Simulation summary

formula	symmetry	theory	remark	result
KLaSn2O6	I-42m	revPBE	doubtful: it includes the strain energy of another functional's geometry	formation energy per atom -1.91 eV/atom
La₃ScC	Pm3̄m	DFT (PBEsol)	-	mean density of states in a window of roughly ±0.2 eV centred on EF 1.608 states/eV per atom